Simulation summary

| formula | symmetry | theory | remark | result | experiment |
|---|---|---|---|---|---|
| Mo2O5 | Pnna | r2SCAN+U | - | largest site-resolved magnetic moment 1.15 Bohr magnetons; magnetisation μ0M 0.00 T; ferromagnetic stabilization energy relative to the lowest competing magnetic order -4 meV per magnetic atom | - |
| GeV3OS4 | Amm2 | r2SCAN+rVV10 | - | largest site-resolved magnetic moment 1.98 Bohr magnetons; magnetisation μ0M 0.00 T; absolute spin polarisation at the Fermi level 0.00 %; ferromagnetic stabilization energy relative to the lowest competing magnetic order -232 meV per magnetic atom | - |
| FeNiAl2 | P4/mmm | r²SCAN | - | largest site-resolved magnetic moment 1.75 Bohr magnetons; magnetisation μ0M 0.00 T; absolute spin polarisation at the Fermi level 0.00 %; ferromagnetic stabilization energy relative to the lowest competing magnetic order -75 meV per magnetic atom | - |
| K2V2S5 | C2/c | r2SCAN+rVV10 | - | largest site-resolved magnetic moment 1.01 Bohr magnetons; magnetisation μ0M 0.11 T; absolute spin polarisation at the Fermi level 100 %; ferromagnetic stabilization energy relative to the lowest competing magnetic order 20 meV per magnetic atom | - |
| Fe2(S2)(SO4)2·22H2O | P-1 | HSE06+D3 | the magnetic order is undecided | largest site-resolved magnetic moment 3.89 Bohr magnetons; magnetisation μ0M 0.00 T | - |
| Co7Ni2Al | P4/mmm | r²SCAN | the magnetic order is undecided | largest site-resolved magnetic moment 2.09 Bohr magnetons; magnetisation μ0M 0.00 T; absolute spin polarisation at the Fermi level 0.00 %; ferromagnetic stabilization energy relative to the lowest competing magnetic order -3 meV per magnetic atom | - |
| Li2FeCrO4 | I-4m2 | r2SCAN+U | - | largest site-resolved magnetic moment 3.94 Bohr magnetons; magnetisation μ0M 0.00 T; ferromagnetic stabilization energy relative to the lowest competing magnetic order -129 meV per magnetic atom | - |
| CoSnSi2 | P4/mbm | r²SCAN | the magnetic order is undecided | largest site-resolved magnetic moment 0.43 Bohr magnetons; magnetisation μ0M 0.00 T; absolute spin polarisation at the Fermi level 0.00 %; ferromagnetic stabilization energy relative to the lowest competing magnetic order -3 meV per magnetic atom | - |
| tau-MnAl | - | r²SCAN | - | largest site-resolved magnetic moment 3.16 Bohr magnetons; magnetisation μ0M 0.00 T; absolute spin polarisation at the Fermi level 0.00 %; ferromagnetic stabilization energy relative to the lowest competing magnetic order -48 meV per magnetic atom | MnAl (L1_0, P4/mmm): saturation magnetisation = 0.704 T; MnAl (τ, P4/mmm): ordered moment = 1.94 μB (for Mn) |
| Ti2Mn3Si | P6_3/mmc | r²SCAN | the magnetic order is undecided | largest site-resolved magnetic moment 2.35 Bohr magnetons; magnetisation μ0M 0.17 T; absolute spin polarisation at the Fermi level 19 % | - |
| VCo2Pt | I-4m2 | r²SCAN | - | largest site-resolved magnetic moment 1.79 Bohr magnetons; magnetisation μ0M 0.50 T; absolute spin polarisation at the Fermi level 28 % | - |
| CoNbF6 | I4/mmm | r2SCAN+U | the magnetic order is undecided | largest site-resolved magnetic moment 2.57 Bohr magnetons; magnetisation μ0M 0.32 T; ferromagnetic stabilization energy relative to the lowest competing magnetic order 0.0 meV per magnetic atom | - |
| BaAg2MnO6 | P2_1 | r²SCAN | the magnetic order is undecided | largest site-resolved magnetic moment 0.80 Bohr magnetons; magnetisation μ0M 0.08 T; absolute spin polarisation at the Fermi level 73 %; ferromagnetic stabilization energy relative to the lowest competing magnetic order 0.0 meV per magnetic atom | - |
| BaMnCrO6 | P-3m1 | r2SCAN+U | the magnetic order is undecided | largest site-resolved magnetic moment 2.78 Bohr magnetons; magnetisation μ0M 0.26 T; absolute spin polarisation at the Fermi level 96 %; ferromagnetic stabilization energy relative to the lowest competing magnetic order 0.0 meV per magnetic atom | - |
| Co2IrO4 | C2/m | r2SCAN+U | - | largest site-resolved magnetic moment 2.64 Bohr magnetons; magnetisation μ0M 0.15 T; ferromagnetic stabilization energy relative to the lowest competing magnetic order -44 meV per magnetic atom | - |
| ZrTi2Si | Cmcm | r²SCAN | - | largest site-resolved magnetic moment 0.62 Bohr magnetons; magnetisation μ0M 0.00 T; absolute spin polarisation at the Fermi level 0.00 %; ferromagnetic stabilization energy relative to the lowest competing magnetic order -17 meV per magnetic atom | - |
| CoPdGe | Pnma | PBEsol | the magnetic order is undecided | largest site-resolved magnetic moment 0.22 Bohr magnetons; magnetisation μ0M 0.07 T; absolute spin polarisation at the Fermi level 22 %; ferromagnetic stabilization energy relative to the lowest competing magnetic order 1 meV per magnetic atom | - |
| Mn4Fe2GaGe | Amm2 | r²SCAN | - | largest site-resolved magnetic moment 3.25 Bohr magnetons; magnetisation μ0M 1.94 T; absolute spin polarisation at the Fermi level 28 %; ferromagnetic stabilization energy relative to the lowest competing magnetic order 35 meV per magnetic atom | - |
| Ca2Fe2TaN5 | Cmc2_1 | r²SCAN | - | largest site-resolved magnetic moment 3.19 Bohr magnetons; magnetisation μ0M 0.00 T; ferromagnetic stabilization energy relative to the lowest competing magnetic order -591 meV per magnetic atom | - |
| Ba5C2F2 | C2/m | r²SCAN | the magnetic order is undecided | largest site-resolved magnetic moment 0.04 Bohr magnetons; magnetisation μ0M 0.02 T; absolute spin polarisation at the Fermi level 7 % | - |
| SrTmCuFeO5 | P4mm | r2SCAN+U | 4f moments left out | largest site-resolved magnetic moment 3.72 Bohr magnetons; magnetisation μ0M 0.00 T; ferromagnetic stabilization energy relative to the lowest competing magnetic order -128 meV per magnetic atom | - |
| Sc4Mn | C2/m | r²SCAN | - | largest site-resolved magnetic moment 3.90 Bohr magnetons; magnetisation μ0M 0.00 T; absolute spin polarisation at the Fermi level 0.00 %; ferromagnetic stabilization energy relative to the lowest competing magnetic order -28 meV per magnetic atom | - |
| Mn3SiO8 | Pmc2_1 | r2SCAN+U | - | largest site-resolved magnetic moment 2.59 Bohr magnetons; magnetisation μ0M 0.00 T; ferromagnetic stabilization energy relative to the lowest competing magnetic order -19 meV per magnetic atom | - |
| VCu3P2 | P21 | r²SCAN | the magnetic order is undecided | largest site-resolved magnetic moment 0.70 Bohr magnetons; magnetisation μ0M 0.04 T; absolute spin polarisation at the Fermi level 1 %; ferromagnetic stabilization energy relative to the lowest competing magnetic order -1 meV per magnetic atom | - |